Within TASK, O interstitial near the amorphous ZrO2/amorphous Al2O3 interface (1.2 Å into the amorphous Al2O3 from interface 2, bonded to 1 Al + 1 O + 1 Zr at charge 0, bonded to 2 Al + 1 Zr at charge -2) (remark: one site in one model; a metastable level in HSE06; the same calculation in HSE06 missed its lab check) is found to have a transition level above valence band of amorphous ZrO2 (0/-1) of 1.84 eV.